First-principles data

Task: estimate the PBEsol result for monoclinic Ba$_{6}$Ni$_{2}$S$_{3}$O$_{5}$ (space group #5).
Answer: net moment 0.2 μB per atom

Q: What does r²SCAN give for monoclinic Sc$_{5}$GeTe$_{5}$ (space group #12)?
A: The lattice constant a is 12.99 Å, the lattice constant b is 5.815 Å, the lattice constant c is 8.184 Å, the density is 5.303 g/cm³, the mean distance to the nearest neighbour is 2.820 Å and the β of the conventional cell is 108.6 °.

Q: What does HSE06 give for the trigonal Sc$_{2}$Ir$_{3}$Zn (11$\bar{2}$0) surface (space group #164) (film 13.3 angstroms in thickness)?
A: The work function is 4.3 eV.

Q: What does r2SCAN+SOC give for the neutral V$_\text{Cu}$ defect (5-fold site) in tetragonal Sr$_{2}$AgCu$_{3}$Sb$_{4}$ (space group #115) (30-atom supercell, elemental reference states) (remark: doubtful: it includes the strain energy of another functional's geometry)?
A: The defect formation energy is 0.2 eV.

Q: What does PBEsol give for the orthorhombic ScHfZr$_{2}$ (001) surface (space group #62) (film 12.8 angstroms in thickness)?
A: The work function is 3.2 eV.

Task: estimate the r²SCAN result for Heusler ZrNi$_{2}$Ga (space group #225).
Answer: density of states within about 0.4 eV of the Fermi level 0.694 states/eV per atom

Q: What does r2SCAN+SOC give for the tetragonal YScAgCu (110) surface (space group #99) (film 11.9 angstroms in thickness)?
A: The calculated band gap is 0.0 eV.

Q: What does rev-vdW-DF2 give for the Pb$_\text{Ga}$ defect in rhombohedral HfZn$_{3}$Ga$_{3}$ (space group #166) (on 1 of 12 sublattice sites) (remark: doubtful: it includes the strain energy of another functional's geometry)?
A: The substitution energy is 1.0 eV.

Task: estimate the PBEsol result for monoclinic Cu$_{7}$IrAl$_{8}$O$_{16}$ (space group #12) (middle pair) (remark: doubtful: the moment doesn't fit the electron count, so bands are partly filled on this k-mesh).
Answer: net spin moment of the cell 2.798 μB and largest spin moment on one atom 0.608 μB

Task: estimate the optB88-vdW result for orthorhombic Sc$_{2}$Mn$_{2}$PbSi (space group #74) (remark: doubtful: it includes the strain energy of another functional's geometry).
Answer: energy of formation -0.2 eV per atom

Task: estimate the HISS result for the In$_\text{Cr}$ defect in orthorhombic Fr$_{2}$CrSe$_{2}$ (space group #72) (on 1 of 6 sublattice sites).
Answer: net spin moment of the cell 21 μB and largest spin moment on one atom 3.924 μB

Task: estimate the SevenNet-0 (machine-learned potential) result for the monoclinic Ta$_{3}$WMo (001) surface (space group #12) (film 11.1 angstroms in thickness).
Answer: surface energy 3.4 J/m²

Q: What does rVV10 give for an ultrathin sheet of monoclinic HfZrTa$_{2}$Se$_{8}$ (space group #12) (1-layer)?
A: The energy of formation is -0.9 eV per atom.

Task: estimate the rSCAN result for Zr3Ti3GaBiSb (space group P-6).
Answer: calculated band gap 0.0 eV

Task: estimate the r²SCAN result for Mo substituting for Ta (site 1 of 2) in YLuTa2O8 (space group C2) (1 in 4).
Answer: lattice constant a 6.956 Å, lattice constant b 10.92 Å, lattice constant c 5.048 Å, mean distance from the doped site to its 4 nearest neighbours 1.879 Å and change in volume per atom -0.162 %

Q: What does r2SCAN+D4 give for monoclinic Rb$_{2}$Sr$_{4}$Bi$_{2}$O$_{9}$F (space group #8) (dopants on mutually distant sites) (remark: doubtful: the cells may differ in a second way, such as a distortion that only some of them made, so their differences needn't come from the stated change)?
A: The interaction energy of the pair (negative for attraction) is -1.688 eV.